Computed values

[DFT-r2SCAN] Hf2Fe7 in C2/m, #12, (20-1) surface plane: specific surface energy = 2.50 J/m²